Within r2SCAN-D4//ωB97X-D3(BJ), gaseous P(iPr)Cl2 (name: dichloro(isopropyl)phosphine) (remark: not checked against measurements) is found to have an adiabatic IE of 8.50 eV, an adiabatic electron affinity (AEA) of 1.13 eV and a VDE (anion) of 3.06 eV. gaseous SiF3 (name: silicon trifluoride) was studied in CCSD(T)//ωB97X-D3(BJ), where its adiabatic IE equals 9.08 eV and its adiabatic electron affinity (AEA) equals 2.38 eV. gaseous Al (name: aluminium atom) was studied in ωB97M-V//ωB97X-D3(BJ) (remark: not checked against measurements), where its adiabatic IE equals 5.66 eV. gaseous SbEtCl (name: chloro(ethyl)antimony) was studied in ωB97M-V//ωB97X-D3(BJ) (remark: not checked against measurements), where its adiabatic IE equals 7.80 eV.